| Formula | Space group | System | lab value | Method | Result |
|---|---|---|---|---|---|
| ordered W0.5Mo0.5N | P3m1, trigonal | - | - | DFT (PBE) | length of lattice vector a 2.936 Å; c 6.352 Å; ρ 10.78 g/cm3; average nearest-neighbor distance ⟨dNN⟩ 1.993 Å; shortest nearest-neighbor distance 1.982 Å |
| In2SeS | Pm | Sb substituting for S (site 2 of 2), 1 in 8 | - | r2SCAN+D3(BJ) | length of lattice vector a 6.920 Å; b 3.995 Å; c 8.584 Å; average distance from the dopant site to its 3 nearest neighbors 2.761 Å; change in cell volume per atom 1.559 % |
| ordered Cd0.75Hg0.25Te | R3m, rhombohedral | - | - | DFT (PBE) | length of lattice vector a 4.697 Å; c 45.94 Å |
| Ga5Al2As3Sb4 | R3m, rhombohedral | Te_Sb (site 1 of 4), doped with 25% tellurium | - | DFT (PBE) | length of lattice vector a 4.279 Å |
| hexacelsian (barium aluminum silicate) | P-3, trigonal | Ge_Si, 1 in every 6 substituted | - | DFT (PBEsol) | length of lattice vector a 5.319 Å; c 7.878 Å; average distance from the dopant site to its 4 nearest neighbors 1.745 Å; change in cell volume per atom 1.101 % |
| HfNbSeSTe2 | - | As_Se in a sheet, 1 in every 6 substituted | - | DFT (PBEsol) | length of lattice vector a 7.187 Å; b 12.47 Å; vertical distance between the top and bottom atoms 3.919 Å; average distance from the dopant site to its 3 nearest neighbors 2.594 Å; relative change in area per atom -0.016 % |
| ordered Si1.5Ge0.5C | P21, monoclinic | N_C (site 1 of 2), 1 in every 8 substituted | - | DFT (PBEsol) | length of lattice vector a 4.728 Å; b 4.728 Å; c 7.431 Å; average distance from the dopant site to its 4 nearest neighbors 1.938 Å; change in cell volume per atom -0.735 % |
| In2GaN3 | P63mc | S substituting for N (next to 1 Ga and 3 In), 1 in 18 | - | DFT (PBEsol) | length of lattice vector a 3.446 Å; c 17.00 Å; average distance from the dopant site to its 4 nearest neighbors 2.422 Å; change in cell volume per atom 3.263 % |
| LiGaO2 | Pna21 | Mn substituting for Li, 1 in 8 | - | DFT (r2SCAN) | length of lattice vector a 5.465 Å; b 6.423 Å; c 5.077 Å; average distance from the dopant site to its 4 nearest neighbors 2.056 Å; change in cell volume per atom 3.462 % |
| SnSi3 | P-4m2 | - | - | DFT (PBE) | length of lattice vector a 4.061 Å; c 5.790 Å |
| ordered Ge1.5Si1.5N4 | Pm, monoclinic | - | - | DFT (PBEsol) | length of lattice vector a 7.852 Å; b 3.009 Å; c 7.879 Å; β (conventional cell) 119.8 ° |
| 4Hb-tantalum(IV) selenide | P63/mmc, hexagonal | - | a = 3.46, c = 25.18 Å (4H(b)); TaSe2 (2H, P63/mmc): density = 8.669 g/cm³ | r2SCAN+D3(BJ) | length of lattice vector a 3.469 Å; c 25.22 Å; ρ 8.563 g/cm3; average nearest-neighbor distance ⟨dNN⟩ 2.592 Å; mean interlayer spacing ⟨d⟩ 6.304 Å |
| ordered Ga0.25Al0.75As0.25Sb0.75 | R3m, rhombohedral | - | - | DFT (PBE) | length of lattice vector a 4.319 Å; c 42.29 Å; ρ 4.309 g/cm3; average nearest-neighbor distance ⟨dNN⟩ 2.613 Å; shortest nearest-neighbor distance 2.494 Å |
| HfTiN | Cmmm, orthorhombic | Pb_Ti, 1 in every 8 substituted | - | DFT (PBEsol) | length of lattice vector a 7.151 Å; b 7.414 Å; c 3.164 Å; average distance from the dopant site to its 3 nearest neighbors 2.491 Å; change in cell volume per atom 3.417 % |
| Ba3ZnP2S | P4/mmm | - | - | DFT (PBE) | length of lattice vector a 4.659 Å; c 10.91 Å; ρ 4.007 g/cm3; average nearest-neighbor distance ⟨dNN⟩ 2.745 Å; shortest nearest-neighbor distance 2.217 Å |
| ordered Ge0.25Sn0.75 | P2/m, monoclinic | - | - | DFT (LDA) | length of lattice vector a 7.678 Å; b 4.430 Å; c 7.707 Å |